First-principles data

## ordered Hf0.75Ti0.25N (Pm-3m)
r2SCAN results
Im ε_inter at ħω = 0.5 eV: 44
Im ε_inter at ħω = 0.75 eV: 15
Im ε_inter at ħω = 1 eV: 7.3
Im ε_inter at ħω = 1.25 eV: 5.3
Im ε_inter at ħω = 1.5 eV: 5.7
Im ε_inter at ħω = 2 eV: 2.0

## BiY6P3S2 (C2/m)
r2SCAN results
Im ε_inter at ħω = 0.5 eV: 9.3
Im ε_inter at ħω = 0.75 eV: 3.3
Im ε_inter at ħω = 1 eV: 3.3
Im ε_inter at ħω = 1.25 eV: 2.6
Im ε_inter at ħω = 1.5 eV: 3.2
Im ε_inter at ħω = 2 eV: 4.4

## AuSmSb2 (P4/nmm)
r2SCAN+rVV10 results
Im ε_inter at ħω = 3 eV: 17
Im ε_inter at ħω = 5 eV: 7.2

## BiCu5Pd6 (Cmmm)
r2SCAN results
Im ε_inter at ħω = 3 eV: 9.6
Im ε_inter at ħω = 5 eV: 5.9

## Zn11ZrMg (C2/m)
r2SCAN results
Im ε_inter at ħω = 0.5 eV: 49
Im ε_inter at ħω = 0.75 eV: 42
Im ε_inter at ħω = 1 eV: 42
Im ε_inter at ħω = 1.25 eV: 33
Im ε_inter at ħω = 1.5 eV: 33
Im ε_inter at ħω = 2 eV: 34

## Pd4AgAu (Cmmm)
r2SCAN results
Im ε_inter at ħω = 3 eV: 10
Im ε_inter at ħω = 5 eV: 4.9

## AuAg4O4 (I4/m)
r2SCAN results
Im ε_inter at ħω = 3 eV: 8.3
Im ε_inter at ħω = 5 eV: 3.1

## HoPtGe2 (Immm)
r2SCAN results
Im ε_inter at ħω = 3 eV: 15
Im ε_inter at ħω = 5 eV: 10

## Sn5Ba (P6/mmm)
r2SCAN results
Im ε_inter at ħω = 0.5 eV: 66
Im ε_inter at ħω = 0.75 eV: 52
Im ε_inter at ħω = 1 eV: 57
Im ε_inter at ħω = 1.25 eV: 37
Im ε_inter at ħω = 1.5 eV: 21
Im ε_inter at ħω = 2 eV: 16

## InPd2Hf2 (P4/mbm)
r2SCAN results
Im ε_inter at ħω = 0.5 eV: 33
Im ε_inter at ħω = 0.75 eV: 35
Im ε_inter at ħω = 1 eV: 26
Im ε_inter at ħω = 1.25 eV: 31
Im ε_inter at ħω = 1.5 eV: 30
Im ε_inter at ħω = 2 eV: 18

## Ba2Si (P-62m)
r2SCAN results
Im ε_inter at ħω = 3 eV: 11
Im ε_inter at ħω = 5 eV: 4.1

## Au2AgPd (P4/mmm)
r2SCAN results
Im ε_inter at ħω = 0.5 eV: 45
Im ε_inter at ħω = 0.75 eV: 18
Im ε_inter at ħω = 1 eV: 18
Im ε_inter at ħω = 1.25 eV: 18
Im ε_inter at ħω = 1.5 eV: 17
Im ε_inter at ħω = 2 eV: 12

## V2Nb3Si3 (P63/mcm)
r2SCAN results
Im ε_inter at ħω = 0.5 eV: 88
Im ε_inter at ħω = 0.75 eV: 59
Im ε_inter at ħω = 1 eV: 41
Im ε_inter at ħω = 1.25 eV: 31
Im ε_inter at ħω = 1.5 eV: 25
Im ε_inter at ħω = 2 eV: 23

## PtNi4Ca2As3 (P-4m2)
r2SCAN results
Im ε_inter at ħω = 3 eV: 6.3
Im ε_inter at ħω = 5 eV: 7.2

## Ga3PdCa2 (Fmmm)
r2SCAN results
Im ε_inter at ħω = 3 eV: 6.5
Im ε_inter at ħω = 5 eV: 5.9

## Ca3Zn2In3 (Cmcm)
r2SCAN results
Im ε_inter at ħω = 3 eV: 11
Im ε_inter at ħω = 5 eV: 4.5

## Co2Ti (P63/mmc)
r2SCAN results
Im ε_inter at ħω = 3 eV: 24
Im ε_inter at ħω = 5 eV: 8.6

## ZnRhMnCr (F-43m)
r2SCAN results
Im ε_inter at ħω = 3 eV: 15
Im ε_inter at ħω = 5 eV: 7.4

## Os3Ru3W2 (Pm)
r2SCAN results
Im ε_inter at ħω = 0.5 eV: 110
Im ε_inter at ħω = 0.75 eV: 50
Im ε_inter at ħω = 1 eV: 37
Im ε_inter at ħω = 1.25 eV: 37
Im ε_inter at ħω = 1.5 eV: 33
Im ε_inter at ħω = 2 eV: 26

## Y2FePdC (P4/mmm)
r2SCAN results
Im ε_inter at ħω = 3 eV: 10
Im ε_inter at ħω = 5 eV: 6.3

## Cu2Pd7Sr3 (R-3m)
r2SCAN results
Im ε_inter at ħω = 3 eV: 10
Im ε_inter at ħω = 5 eV: 5.6

## BiZnAu6Ba2 (C2/m)
r2SCAN results
Im ε_inter at ħω = 3 eV: 7.5
Im ε_inter at ħω = 5 eV: 5.2

## In4NiMg (Cmcm)
r2SCAN results
Im ε_inter at ħω = 3 eV: 14
Im ε_inter at ħω = 5 eV: 3.5

## IrCeSi (P213)
r2SCAN results
Im ε_inter at ħω = 0.5 eV: 29
Im ε_inter at ħω = 0.75 eV: 31
Im ε_inter at ħω = 1 eV: 32
Im ε_inter at ħω = 1.25 eV: 29
Im ε_inter at ħω = 1.5 eV: 27
Im ε_inter at ħω = 2 eV: 22

## Zn5Pd3La2 (Ibam)
r2SCAN results
Im ε_inter at ħω = 0.5 eV: 122
Im ε_inter at ħω = 0.75 eV: 74
Im ε_inter at ħω = 1 eV: 44
Im ε_inter at ħω = 1.25 eV: 29
Im ε_inter at ħω = 1.5 eV: 20
Im ε_inter at ħω = 2 eV: 13

## Ga6PuPa (P-6m2)
r2SCAN results
Im ε_inter at ħω = 3 eV: 20
Im ε_inter at ħω = 5 eV: 12

## Cu3Ag (P4/nmm)
r2SCAN results
Im ε_inter at ħω = 3 eV: 5.8
Im ε_inter at ħω = 5 eV: 5.6

## ScHf2Al9 (P4/mmm)
r2SCAN results
Im ε_inter at ħω = 0.5 eV: 57
Im ε_inter at ħω = 0.75 eV: 48
Im ε_inter at ħω = 1 eV: 26
Im ε_inter at ħω = 1.25 eV: 18
Im ε_inter at ħω = 1.5 eV: 14
Im ε_inter at ħω = 2 eV: 15

## Ga2Cu2CaBa (P-3m1)
r2SCAN results
Im ε_inter at ħω = 0.5 eV: 39
Im ε_inter at ħω = 0.75 eV: 23
Im ε_inter at ħω = 1 eV: 24
Im ε_inter at ħω = 1.25 eV: 30
Im ε_inter at ħω = 1.5 eV: 21
Im ε_inter at ħω = 2 eV: 12

## CoMg2La2 (P4/mmm)
r2SCAN results
Im ε_inter at ħω = 3 eV: 11
Im ε_inter at ħω = 5 eV: 4.9

## Zr2Pd9Zn (P4/mmm)
r2SCAN results
Im ε_inter at ħω = 0.5 eV: 32
Im ε_inter at ħω = 0.75 eV: 24
Im ε_inter at ħω = 1 eV: 9.4
Im ε_inter at ħω = 1.25 eV: 11
Im ε_inter at ħω = 1.5 eV: 20
Im ε_inter at ħω = 2 eV: 39

## Sc2Ni2Ge (Immm)
r2SCAN results
Im ε_inter at ħω = 3 eV: 12
Im ε_inter at ħω = 5 eV: 8.1